{"compound": "ordered TiS0.4Se1.2Te0.4", "space_group": "P3m1, No. 156", "method": "r2SCAN+rVV10", "remark": "without LO-TO splitting", "highest Γ-point phonon frequency [1/cm]": 362}
{"compound": "W3Ru", "space_group": "Immm, No. 71", "method": "hybrid DFT (HSE06)", "remark": "without LO-TO splitting", "highest Γ-point phonon frequency [1/cm]": 213}